Calculated properties

Task: estimate the r2SCAN+rVV10 result for a neutral W vacancy (V<sub>W</sub>) in 2H-WS<sub>2</sub> (24-atom cell).
Answer: average nearest-neighbor outward relaxation at the defect site 0.017 angstrom and largest displacement of a host atom 0.094 angstrom

Task: estimate the r2SCAN meta-GGA result for a neutral Ba vacancy (V<sub>Ba</sub>) in BaAl<sub>4</sub> (I4/mmm) (45-atom cell).
Answer: average nearest-neighbor outward relaxation at the defect site -0.045 angstrom and largest displacement of a host atom 0.066 angstrom

Q: What does DFT (PBEsol) give for a neutral Sc vacancy (V<sub>Sc</sub>) (site 3 of 4) in Sc<sub>7</sub>Cl<sub>10</sub> (C2/m) (51-atom cell)?
A: The average nearest-neighbor outward relaxation at the defect site is -0.229 angstrom and the largest displacement of a host atom is 0.663 angstrom.

Q: What does r2SCAN meta-GGA give for a neutral O vacancy (V<sub>O</sub>) (site 1 of 6) in ordered In<sub>0.5</sub>Ga<sub>1.5</sub>O<sub>3</sub> (Cm) (30-atom cell)?
A: The average nearest-neighbor outward relaxation at the defect site is -0.065 angstrom and the largest displacement of a host atom is 0.234 angstrom.